Simulation summary

clean GaAs(001)-β2(2×4), reaction Si2H6(g) → SiH3* + SiH3* (dissociative adsorption; SiH3 goes to the Ga atom and SiH3 to the As atom) at a threefold atom at the trench's edge and the dimer atom that it bears (bare Ga and bare As), 2.55 nm² simulation cell / r2SCAN+rVV10 / length of the newly formed Si-Ga bond in the product 2.39 Å / length of the newly formed Si-As bond in the product 2.35 Å